DFT results

compound  space group  method  result
PbCl2-type ThS2  Pnma  r²SCAN  hole effective mass along the c axis 0.48 m_e; b-axis hole effective mass 0.71 m_e; effective mass of holes in the a direction 1.2 m_e
Sr2AgF6  Cmce  r²SCAN  hole effective mass along the c axis 47 m_e
C15H13ClN2S  P-1  r²SCAN+rVV10  effective mass of holes at an angle of 5° to [10−1] 3.4 m_e; effective mass of holes at 20° to the ac-plane normal 12 m_e
Cs2CdCrBr6  I4/mmm  r²SCAN+U+rVV10  m* of holes parallel to the (001) plane 1.8 m_e; hole effective mass along the c axis 1.1 m_e